When monoclinic ordered Mg0.25Cd0.5Zn0.25Te in Cm is calculated with HSE06, the highest zone-center phonon frequency of the computed cell is 263.8 1/cm and the mixing enthalpy with respect to Cm Cd3ZnTe4 and Cm Mg3ZnTe4 is 0.382 meV atom⁻¹.
We ran r²SCAN on diamond cubic Sn and found that its highest zone-center phonon frequency of the computed cell is 189.6 1/cm, its Poisson's ratio (Voigt–Reuss–Hill average) is 0.256, its longitudinal wave velocity of the polycrystalline aggregate is 3.711 km s⁻¹, its shear sound speed (polycrystalline) is 2.126 km s⁻¹ and its elastic Debye temperature θD is 214.2 K. When Sn (Fd-3m) is measured, the Debye temperature is 210 K (gray). When Sn (I41/amd) is measured, the Poisson's ratio is 0.33 (293 K, annealed), the longitudinal speed of sound is 3.32 km/s (298 K) and the transverse speed of sound is 1.7 km/s (isotropic).
We ran PBEsol on tetragonal Mg1 Na1 P1 in P4/nmm and found that its highest zone-center phonon frequency of the computed cell is 359.3 1/cm.
When monoclinic ordered Al2Hf0.5Zr0.5N2 in P2/m is calculated with BEEF-vdW (remark: doubtful: the k-mesh, or the interpolation on it, may be too coarse), the highest zone-center phonon frequency of the computed cell is 608.2 1/cm.
When seifertite (SiO2) is calculated with r²SCAN, the highest zone-center phonon frequency of the computed cell is 933.0 1/cm.
When HfZr2PbO8 in I-42m is calculated with r²SCAN, the highest zone-center phonon frequency of the computed cell is 686.7 1/cm.
We ran PBEsol on BaZn2O3 in Immm and found that its highest zone-center phonon frequency of the computed cell is 558.8 1/cm.
When Tl2PtBr4Cl2 in I4/mmm is calculated with WC, the highest zone-center phonon frequency of the computed cell is 335.1 1/cm.